Simulation summary

the gas-phase dissociative ionization e⁻ + LuOCl → LuO⁺ + Cl + 2 e⁻; CCSD(T)//ωB97X-D3(BJ) (remark: not checked against measurements); 0 K thermochemical limit for the reaction 11.12 eV
gas-phase dissociative ionization e⁻ + Nb(O)Me3 → NbMe3 + O⁺ + 2 e⁻; ωB97M-V//ωB97X-D3(BJ) (remark: not checked against measurements); 0 K thermochemical limit for the reaction 21.74 eV
gas-phase dissociative ionization e⁻ + IrCp(CO)(py) → IrCp(CO)⁺ + pyridine + 2 e⁻, py: pyridine; B2GP-PLYP-D3(BJ)//ωB97X-D3(BJ) (remark: not checked against measurements); 0 K thermochemical limit for the reaction 9.02 eV
gas-phase dissociative ionization e⁻ + AlH2(SMe) → AlH2 + SMe⁺ + 2 e⁻; ωB97M-V//ωB97X-D3(BJ) (remark: not checked against measurements); 0 K thermochemical limit for the reaction 13.14 eV
gas-phase dissociative electron attachment e⁻ + Se(SiMe3)Cl → Se(SiMe3) + Cl⁻; CCSD(T)//ωB97X-D3(BJ) (remark: not checked against measurements); 0 K thermochemical limit for the reaction -0.93 eV
gas-phase dissociative ionization e⁻ + Rh(Me-amd)(CO)2 → Rh(Me-amd)(CO) + CO⁺ + 2 e⁻, Me-amd: N,N'-dimethylacetamidinato; PBE0-D3(BJ)//ωB97X-D3(BJ) (remark: not checked against measurements); 0 K thermochemical limit for the reaction 16.27 eV
dissociative electron ionisation of an isolated SbOBr molecule into SbBr⁺, atomic oxygen and 2 outgoing electrons; B2GP-PLYP-D3(BJ)//ωB97X-D3(BJ) (remark: not checked against measurements); 0 K thermochemical limit for the reaction 12.65 eV
F⁻ production by DEA to gas-phase TaF₅(NH₃) with TaF₄(NH₃) as the neutral fragment; PBE0-D3(BJ)//ωB97X-D3(BJ) (remark: not checked against measurements); 0 K thermochemical limit for the reaction 2.97 eV
dissociative electron ionisation of an isolated C₂F₅Br molecule giving neutral CF₂BrCF₂, F⁺ and 2 outgoing electrons, parent molecule: bromopentafluoroethane; B2GP-PLYP-D3(BJ)//ωB97X-D3(BJ) (remark: this method's mean absolute error is over its lab check's limit); 0 K thermochemical limit for the reaction 22.52 eV
gas-phase dissociative electron attachment e⁻ + SiMe(OEt) → SiMe + OEt⁻; ωB97M-V//ωB97X-D3(BJ) (remark: not checked against measurements); 0 K thermochemical limit for the reaction 3.17 eV
the gas-phase dissociative electron attachment e⁻ + SiMe3 → SiMe2⁻ + CH3; r2SCAN-D4//ωB97X-D3(BJ) (remark: not checked against measurements); 0 K thermochemical limit for the reaction 2.14 eV
gas-phase ion-pair dissociation e⁻ + CH₂FCN → CHFCN⁺ + H⁻ + e⁻, parent molecule: fluoroacetonitrile; r2SCAN-D4//ωB97X-D3(BJ) (remark: not checked against measurements); 0 K thermochemical limit for the reaction 12.89 eV